Calculated properties

According to LAK on r2SCAN geometries, an In atom (bonded to 6 O; 3.20 Å from the defect) at an O vacancy holding one H (charge -1; as H on metal; the missing O was bonded to 1 In and 3 Zn; nearest metals In at 1.4 Å, Zn at 2.2 Å, Zn at 2.4 Å, Zn at 3.0 Å and In at 3.2 Å) in amorphous InGaZnO$_{4}$ (remark: such values missed their lab check, which had only other elements; a learned potential made the glass; metals trap two of the electrons, and in HSE06 such forms are almost never as stable as charge +1; includes a lasting rearrangement of the glass) has an indium-115 quadrupolar coupling C_Q of -116 MHz.